Simulation summary

trigonal CaZn<sub>2</sub>O<sub>3</sub> (space group P3m1) was studied in DFT-LDA, where its electron band mass equals 0.23 m0.